Computed values

hydrogen interstitial (H_i) in amorphous In-Mg oxide with In:Mg = 5:1, average over samples; HSE06 (relaxed in HSE06) + transition-state theory with r2SCAN prefactors (remark: a learned potential made the glass; the activation energy is too high, to judge by measurements on In-Ga-Zn oxides); activation energy for defect diffusion (charge +1, 100–400 °C): 1.22 eV
H interstitial in 3:1:2 (In:Hf:Zn) amorphous In-Hf-Zn oxide, 145-atom supercell, sample 1; HSE06 (relaxed in HSE06) + transition-state theory with r2SCAN prefactors (remark: a learned potential made the glass; the activation energy is too high, to judge by measurements on In-Ga-Zn oxides); activation energy for defect diffusion (charge +1, 100–400 °C): 1.13 eV; common logarithm of the pre-exponential diffusion constant D₀ in cm² s⁻¹, charge state +1, 100 to 400 °C: -2.0
hydrogen interstitial (H_i) in amorphous In-W oxide with In:W = 5:1, average over samples; DD-PBE0 + transition-state theory with r2SCAN prefactors (remark: a learned potential made the glass; the activation energy is too high, to judge by measurements on In-Ga-Zn oxides); activation energy for defect diffusion (charge +1, 100–400 °C): 1.32 eV